Calculated properties

| crystal | symmetry | case | theory | remark | result | measured |
|---|---|---|---|---|---|---|
| orthorhombic O5SnW | Pmc21 | +2% strain applied along the [001] axis | MACE-MPA-0 (machine-learned potential) | - | cell volume per atom 17.6 Å³/atom | - |
| tetragonal ordered Zr0.5Ti0.5Se2 | P-4m2 | under 0.5 GPa | PBE+rVV10L | - | calculated E_gap 0.00 eV | - |
| tetragonal CuMnTe2 | P4/mmm | - | PBEsol | - | cell volume per atom 20.9 Å³/atom | - |
| 2H-tungsten diselenide | - | -3.6% strain applied along the [0001] axis | optB88-vdW | - | calculated E_gap 0.89 eV | unstrained WSe2 (2H, P63/mmc): band gap = 1.2 eV (bulk, indirect) |
| rhombohedral Cd2HgS5Zn2 | R3m | biaxially strained by +3% in the (0001) plane, cell otherwise fixed | CHGNet 0.3.0 (machine-learned potential) | - | E_strained − E_unstrained 11.95 meV/atom; average in-plane stress (tensile positive) 2.508 GPa | - |
| monoclinic ordered WSe1.5S0.5 | Cm | +3% equibiaxial strain in (100) | optB88-vdW | doubtful | CBM effective mass 0.47 m0 | - |
| Ti4PdPt3Sn4 | P-43m | +6.75% shear strain between [110] and [001] | SCAN | - | hole effective mass (harmonic mean over directions) 0.734 m0 | - |
| HfSSe | P2/m | - | GW (G0W0@LDA) | - | calculated E_gap 0.94 eV | - |
| tetragonal Al4Cu3Pt | P4/mmm | -1.5% equibiaxial strain in (001) | PBEsol | - | DOS within ~0.2 eV of E_F 0.250 states/eV per atom; average in-plane stress (tensile positive) -0.774 GPa | - |
| hexagonal GeNi2Pd2Si | P-6m2 | - | MACE-MPA-0 (machine-learned potential) | - | bulk modulus B 168 GPa | - |
| tetragonal ordered Cd0.5Hg0.5I2 | P-4m2 | biaxially strained by -2.25% in the (001) plane, cell otherwise fixed | PBE+D3(BJ) | - | mean nearest-neighbour distance 2.810 Å; shortest Hg nearest-neighbour distance 2.820 Å; maximum first-shell bond length around mercury 2.820 Å | - |
| monoclinic ordered Ga0.25Al0.75N | Cc | - | r2SCAN | - | cell volume per atom 10.6 Å³/atom | - |
| marcasite-type As2Os | - | - | PBEsol | - | calculated E_g (direct) 0.913 eV | - |
| monoclinic GaInO6Sc2 | Cm | - | HSEsol | - | calculated E_gap 4.41 eV | - |
| monoclinic F2Ni4O9Pb2 | C2/m | - | r2SCAN | - | magnetization M 0.34 μ_B/atom | - |
| cubic KO6ScTi2 | Fm-3m | - | PBE | without LO-TO splitting | ω_max(Γ) 860 cm^-1 | - |